DFT results

Crystal; Space group; System; Functional; Remark; Result
Sc2Ni2Si3; Cmcm; -; r2SCAN; -; "ω_p 2.34 eV; root mean square (RMS) electron velocity on the Fermi surface 2.64 ×10⁵ m/s; ρλ 27.5 ×10⁻¹⁶ Ω m²; plasma frequency along the direction where it is lowest 1.82 eV; plasma frequency along the direction where it is highest 2.76 eV; ρ × λ (best axis) 21.3 ×10⁻¹⁶ Ω m²"
Zr4NiZn3; P4/mmm; -; r2SCAN; -; "ω_p 2.31 eV; root mean square (RMS) electron velocity on the Fermi surface 2.80 ×10⁵ m/s; ρλ 27.7 ×10⁻¹⁶ Ω m²; plasma frequency along the direction where it is lowest 1.15 eV; plasma frequency along the direction where it is highest 2.71 eV; ρ × λ (best axis) 20.3 ×10⁻¹⁶ Ω m²"
RhIrO4; I4_1md; 193Ir Mössbauer spectrum; r2SCAN; -; chemical isomer shift of Ir relative to iridium metal -0.56 mm/s
HfTiNb2; F-43m; -; r2SCAN; -; "Hf atomic magnetic moment μ(Hf) 0.22 μ_B; Ti atomic magnetic moment μ(Ti) 1.12 μ_B"
Cs2RbCu2Br6; C2/m; -; r2SCAN+rVV10; -; "magnetization 0.029 T; spin polarization of the density of states at the Fermi level -100 %"
C12H12Ho2N2O16; P-1; -; r2SCAN+rVV10; 4f levels left out; "rate of change of the band gap with pressure -130 meV/GPa; theoretical dE_g/d ln V 3.54 eV; theoretical V(∂E_g^dir/∂V) 3.81 eV; bulk modulus 27.2 GPa"
Ti2MoPd; Fm-3m; -; r2SCAN; -; "avg. Bader charge (Ti) 1.29 e; avg. Bader charge (Mo) -0.96 e; avg. Bader charge (Pd) -1.62 e"
Rb3Ba2NpS6; C2/m; -; r2SCAN+rVV10; -; "mean energy of the filled neptunium 5f states measured from the valence band edge -1.03 eV; occupation n_3p per S atom 5.0; mean energy of the filled sulfur 3p states measured from the valence band edge -1.53 eV"